{"formula": "amorphous SiO2 bearing 2.1 trimethylsiloxy groups and 2.1 OH groups per nm²", "case": "etch step (*O)3Si(OSi(CH3)3) + HF(g) + H2O(g) → (*O)2SiF(OSi(CH3)3) + *OH + H2O(g) (HF breaking the Si-O back bond, with H2O as the proton's relay), initial coordination shell of the reacting Si: 4 O at 1.59, 1.61, 1.65 and 1.65 Å, scissile bond 1.61 Å, supercell area 1.45 nm²", "xc": "r2SCAN+rVV10", "remark": "one patch of a glass that a learned potential made; one site of one small amorphous model", "change in supercell dipole along the outward surface normal, from the pre-reaction surface to the post-reaction surface free of gaseous products [e Å]": 0.09}